DFT results

When MgNb2O6 (C2/m) is calculated with DFT-r2SCAN (remark: doubtful), the mean electron mass is 1.50 electron masses.